1. polar Pca2₁ phase of Hf₀.₅Zr₀.₅O₂ with 6.25 cat.% Gd and compensating vacancies on 1.56% of O sites, polar-phase (111) in-plane lattice, ε∥ = -2%, this phase in its lowest-energy epitaxial orientation, single quasirandom Hf₁₅Zr₁₅Gd₂O₆₃ supercell: GGA-PBEsol (remark: not checked against measurements) shortest edge of the pseudocubic cell 5.031 Å, middle edge of the pseudocubic cell 5.060 Å, longest edge of the pseudocubic cell 5.209 Å
2. a-InGaZnO₄ cooled at a rate of 270 × 10¹² K/s, Zn atom (bonded to 4 O; 3.03 Å from the defect) at interstitial H (charge +1; as a hydroxyl; nearest metals In at 2.4 Å, In at 2.6 Å, Zn at 2.8 Å, Zn at 2.8 Å and Ga at 2.8 Å): r2SCAN meta-GGA (remark: not checked against measurements; a learned potential made the glass; without the cell's charged background, about 0.2 eV higher per unit of positive charge; with the core hole its sign may differ) initial-state Zn 1s binding-energy shift (relative to its element's mean in the defect-free film) 0.03 eV, initial-state Zn 1s binding-energy shift (relative to the same atom without the defect) 0.10 eV
3. the reaction CCHCHO* + O* → CCHCO* + OH* on Co(0001): harmonic transition-state theory on rev-vdW-DF2 (remark: this method missed its lab check on barriers) log10 of the forward rate constant in s⁻¹ (200 °C, per site at unit coverages) -0.2, log10 of the forward rate constant in s⁻¹ (300 °C, per site at unit coverages) 2.1, log10 of the forward rate constant in s⁻¹ (400 °C, per site at unit coverages) 3.7, log10 of the backward rate constant in s⁻¹ (300 °C, per site at unit coverages) 4.5
4. gas-phase ion-pair formation e⁻ + LaEtCl2 → LaCl2⁺ + C2H5⁻ + e⁻: B2GP-PLYP-D3(BJ)//ωB97X-D3(BJ) (remark: not checked against measurements) thermochemical threshold energy at 0 K 8.95 eV